DFT results

elemental silicon, F in an interstitial position adjacent to O in an interstitial position, ground-state structure at each charge state q by HSE06 -> relaxation volume (charge -1, Fermi level at the valence band top) 14.2 Å³, relaxation volume (charge -1, Fermi level at the conduction band bottom) 17.1 Å³, slope of the formation energy with tensile biaxial strain in the (001) plane (charge -1, Fermi level at the valence band top) -110 meV/%, slope of the formation energy with tensile strain under uniaxial stress along [110] (charge -1, Fermi level at the valence band top, minimum over orientations) -109 meV/%, slope of the formation energy with tensile strain under uniaxial stress along [110] (charge -1, Fermi level at the valence band top, maximum over orientations) 6 meV/%
the reaction Ru(EtCp)(dmpd)* + O* → Ru(dmpd)* + cyclo[C(CH2CH3)(O)CHCHCHCH]* on Ru(0001), dmpd: 2,4-dimethylpentadienyl by optB88-vdW//rev-vdW-DF2 (remark: this method puts whole depositions too far uphill; an adsorbed state has a lower form, perhaps behind a barrier) -> reaction energy (each species adsorbed separately) -0.85 eV
the asymmetric 61.9° grain boundary (1 -5 5)/(-7 -1 1) (Σ17) in fcc Ir by r2SCAN (remark: not checked against measurements) -> grain boundary energy 1.28 J/m²
CaAu2Si2 in I4/mmm, relaxed using the r2SCAN functional by HSE06 + Boltzmann transport with a constant mean free path (remark: the same calculation in r2SCAN missed its lab check) -> ordinary weak-field Hall coefficient at 295 K (negative if electron-like) (field along a) -0.301 ×10⁻¹⁰ m³/C, ordinary weak-field Hall coefficient at 295 K (negative if electron-like) (field along c) -0.392 ×10⁻¹⁰ m³/C, ordinary weak-field Hall coefficient at 295 K (negative if electron-like) (averaged over directions) -0.331 ×10⁻¹⁰ m³/C
ZrO2 (polar orthorhombic Pca2₁) doped with Pb on 3.12% of the cation sublattice and charge-balanced by vacancies on 1.56% of O sites, fully relaxed, one Zr31PbO63 SQS, lowest unconstrained polarization switching pathway found for 32 f.u. by r2SCAN+rVV10 (remark: not checked against measurements) -> switching barrier 39.9 meV per formula unit
aqueous ligand exchange reaction [WO2F2(OH)2]²⁻ + HF → [WO2F3(OH)]²⁻ + H2O by r2SCAN-D4/SMD//B3LYP-D4 with 12 explicit outer waters (remark: not checked against measurements, and ωB97M-V/SMD's mean absolute error on binding constants is 1.8 log units; a structure keeps a stray imaginary mode) -> log10 of the equilibrium constant at 25 °C 1.8
Si0.5Ge0.5(100)-(2×1), with one H on each dimer atom, etch step (*Ge)2(*SiH)GeH + HF(g) + H2O(g) → (*Ge)2(*SiH)GeF + H2(g) + H2O(g) (HF replacing H, with H2O as the proton's relay), 1.22 nm² cell by transition-state theory on r2SCAN+rVV10 (remark: this method missed its lab check on barriers; one random arrangement of the alloy) -> log10 of the rate constant of crossing the barrier in s⁻¹ (from the adsorbed state, 25 °C) -10.4, log10 of the rate constant of crossing the barrier in s⁻¹ (from the adsorbed state, 250 °C) -0.6, log10 of the rate constant of crossing the barrier in s⁻¹ (from the adsorbed state, 600 °C) 4.7
amorphous InGaZnO4 generated with a cooling rate of 3 K/ps, In atom (bonded to 6 O at 2.07 to 2.29 Å), pristine structure from quench run 3 by LAK on r2SCAN geometries (remark: such values missed their lab check, which had only other elements; a learned potential made the glass) -> quadrupole coupling C_Q of ¹¹⁵In 198 MHz